We ran r²SCAN, against HSE06's band edges on vanadium at the Sn position in ordered Sn₀.₇₅Ge₀.₂₅O₂ (space group Immm, no. 71) and found that its defect's donor level, below the conduction-band bottom is 1.52 eV and its defect's deepest level, from the nearer band edge is 1.36 eV. We ran DFT (r2SCAN) on Ir₃Zn₅ (space group Cmmm, no. 65) and found that its formation energy is -0.23 eV per atom.